Computed values

At the r²SCAN+rVV10 level, a gain peak (mostly the Si-H stretch of SiH3 bonded to O; the 3rd highest in wavenumber of 3 such) in the infrared difference spectrum (after less before, reacting groups only, field normal to the surface, 20 cm-1 line width) of the step O-H* + SiH3(NiPr2) → O-SiH3* + HNiPr2 on amorphous SiO2 slab bearing 4.1 OH per square nanometer of surface (simulation cell of 1.5 nm²) (remark: such values missed their lab check in r2SCAN+rVV10; one small patch, and a learned potential made the glass; the product may have lower forms) shows a ν̃_harm of 2169 1/cm.
At the transition-state theory on HSE06-D3(BJ)//r²SCAN+rVV10 level, HfCl4 adsorbed on a full inhibitor layer of aniline (bound by aniline + OH* → C6H6N* + H2O; 4.2 per nm²) on amorphous HfO2 with 6.7 OH per nm² (1.19 nm² cell) (remark: not checked against measurements; one patch of a glass that a learned potential made; with estimated vibrations) shows a molecular desorption activation energy from the local Arrhenius slope at 250 °C of 0.71 eV, a log10 k_des (k_des in s⁻¹) for desorption of the intact molecule at 150 °C of 10.6 and a log10 k_des (k_des in s⁻¹) for desorption of the intact molecule at 250 °C of 12.2.
At the harmonic transition-state theory on rev-vdW-DF2 level, the reaction (Cp)* → CHCHCHCHCH* on Si-terminated NiSi2(111) (remark: this method missed its lab check on barriers) shows a log10 of the forward rate constant in s⁻¹ at 200 °C of -4.8, a log10 of the forward rate constant in s⁻¹ at 300 °C of -1.9, a log10 of the forward rate constant in s⁻¹ at 400 °C of 0.2 and a log10(k_rev/s⁻¹) at 300 °C of 2.6.
According to r²SCAN ΔSCF, Sn_Zn–v_O in zinc oxide (charge +2, atom: O with 3 Zn at 2.03 to 2.04 Å and 1 Sn at 2.06 Å, 2.1 Å from the defect) (remark: such values missed their lab check) has a ΔE_B(O 1s) relative to the perfect crystal of 1.16 eV, an initial-state term of ΔE_B(O 1s) (defective minus perfect crystal) of 1.34 eV and a final-state term of the O 1s CLS (referenced to the defect-free bulk) of -0.18 eV.
At the PBEsol ΔSCF on HSE06 geometries level, a Si atom (bonded to 1 H at 1.49 Å, 2 Si at 2.37 to 2.43 Å and 1 Ge at 2.41 Å; 0.5 Å into the Si0.5Ge0.5 from the Si0.5Ge0.5/SiO2 interface at the channel's upper face) in a stack of HfO2/SiO2 on Si0.5Ge0.5(001) strained to Si (remark: atoms' shifts narrowly missed their lab check; one small model of the interface; the alloy is an ordered stand-in; the frozen core made Si's shifts 12% too large in test molecules) shows a ΔBE(Si 2p) vs. the Si0.5Ge0.5 interior mean of 0.12 eV, a silicon 2p binding energy shift excluding final-state effects, measured from the average line inside the Si0.5Ge0.5 of -0.10 eV and a screening contribution to the Si 2p binding energy shift relative to the average in the Si0.5Ge0.5 interior of 0.22 eV.
According to r2SCAN, the Σ9 (7 7 10)/(-1 -1 14)[1-10] asymmetric tilt grain boundary in bcc W (remark: not checked against measurements) has a reversible work of separation into plain, relaxed crystal faces of 5.24 J/m2 and an energy per unit area to cleave the defect-free crystal along the boundary planes of 8.14 J/m2.
According to ωB97M-V//ωB97X-D3(BJ), the gas-phase dissociative ionization e⁻ + TaH2F → TaH2 + F⁺ + 2 e⁻ (remark: not checked against measurements; a ground state's spin is unsure) has a thermochemical reaction threshold ΔE(0 K) of 24.33 eV.
According to HSE06 on r²SCAN geometries, an O atom (bonded to 2 In and 1 Ga at 1.83 to 2.24 Å) in a-InGaZnO4 model prepared by cooling at 270 K/ps (quenched, defect-free, sample ID 2) (remark: such values missed their lab check; a learned potential made the glass) has a C_Q (e²qQ/h) of ¹⁷O of 5.22 MHz.
According to r²SCAN-D4//ωB97X-D3(BJ), the gas-phase dissociative ionization e⁻ + SF4Cl → SF4 + Cl⁺ + 2 e⁻ (remark: not checked against measurements) has a thermochemical reaction threshold ΔE(0 K) of 13.62 eV.
At the transition-state theory on rev-vdW-DF2//r²SCAN+rVV10 (no better than guessing on published processes) level, the initial uptake of MoOF4 after the inhibitor aniline (100 Pa; a layer with a one-molecule gap in each cell wherever it stays) on clean Mo(110) vs. a-Si3N4 bearing 4.3 NH2/nm² and 4.3 NH/nm² (precursor partial pressure 10 Pa) (remark: this method missed its lab check on sticking probabilities; first steps on ideal surfaces, not a film's selectivity; one patch of a glass that a learned potential made; the slab has a lower form; this approach missed its lab check on selectivity; uptake on Mo(110) may be too high) shows a log10 of the uptake rate ratio of Mo(110) to Si3N4 at 250 °C of 0.0, a log10 of the uptake rate ratio of Mo(110) to Si3N4 at 400 °C of 0.1 and a log10 of the uptake rate ratio of Mo(110) to Si3N4 at 550 °C of 0.2.
At the ωB97X-D3(BJ) level, gaseous SiMe(OH)3 (name: trihydroxy(methyl)silane) shows a Hirshfeld charge of the silicon atom of 0.52 e, a Hirshfeld partial charge on the methyl (Me) ligand of -0.08 e, a lowest charge on any coordinated OH group from Hirshfeld population analysis of -0.15 e and a highest charge on one hydroxyl ligand from Hirshfeld population analysis of -0.14 e.
At the DD-RSH-CAM level, N_i in HZO (Cmmm, no. 65) (remark: a lower state may be missing; this method missed its lab check) shows a (3+/2+) CTL above the VBM of 2.10 eV, a (3+/2+) CTL below the CBM of 4.35 eV, a (0/-) CTL above the VBM of 3.06 eV, a (0/-) CTL below the CBM of 3.39 eV, a (-/3-) CTL above the VBM of 4.38 eV and a (-/3-) CTL below the CBM of 2.07 eV.